First-principles data

Task: estimate the r2SCAN+rVV10 result for the etch step (*O)2SiCl2 + HCl(g) + H2O(g) → (*O)SiCl3 + *OH + H2O(g) (HCl breaking the Si-O back bond, with H2O as the proton's relay; once the site has reacted with 1 HCl) on SiO2(101) surface in the α-cristobalite phase with a silanol number of 4.9 OH/nm² (single silanols) (1.63 nm² surface cell).
Answer: change in zero-point energy from isolated reactants to isolated products 0.13 eV